r2SCAN predicts that Ta3NbC5 in Cm has a density of states within about 0.4 eV of the Fermi level of 0.338 states/eV per atom and an energy of mixing from Ta4C5 and Nb4C5 in the I4/m structure of 0.221 meV/atom.

TM predicts that a Bi atom occupying an Al lattice site in L21 AlRu2Nb (substituted fraction x = 1/8) has a density of states within about 0.4 eV of the Fermi level of 0.557 states/eV per atom.

TM predicts that Pt substituting for Hf (4-fold site) in Hf3Si2 in P4/mbm (1 in 24) has a density of states within about 0.4 eV of the Fermi level of 0.630 states/eV per atom.

N12 gives Ti5MoCo4 in P4/mmm a density of states within about 0.4 eV of the Fermi level of 1.149 states/eV per atom.

OFR2 predicts that an In_Sn center (6-fold site) in YV6Sn6 in P6/mmm (doped with 5.56% indium) has a density of states within about 0.4 eV of the Fermi level of 0.640 states/eV per atom.

r2SCAN gives an Au_Ti center in TiS in P-6m2 (1/18 substitution) a density of states within about 0.4 eV of the Fermi level of 0.377 states/eV per atom.

r2SCAN+D3(BJ) gives ordered PtSSe0.6Te0.4 in P3m1 a density of states within about 0.4 eV of the Fermi level of 0.251 states/eV per atom.

HSE06 gives Au3Mg4 in Fmmm a density of states within about 0.4 eV of the Fermi level of 0.278 states/eV per atom.

r2SCAN+rVV10+SOC gives ordered SnSi2.5Ge0.5C3 in Cm a density of states within about 0.4 eV of the Fermi level of 0.090 states/eV per atom.

LAK predicts that a Ga_Hf center in rocksalt HfN (1/16 substitution) has a density of states within about 0.4 eV of the Fermi level of 0.283 states/eV per atom.

r2SCAN+SOC gives a neutral Mg-on-Pt antisite in SrMgPt2Sn in I-4m2 (25-atom cell) a density of states within about 0.4 eV of the Fermi level of 0.455 states/eV per atom.

r2SCAN+rVV10 predicts that a H_N center in CrNbCN in P4/mmm (1/8 substitution) has a density of states within about 0.4 eV of the Fermi level of 0.332 states/eV per atom, a net spin moment of the cell of 0.000 μB and a largest spin moment on one atom of 2.665 μB.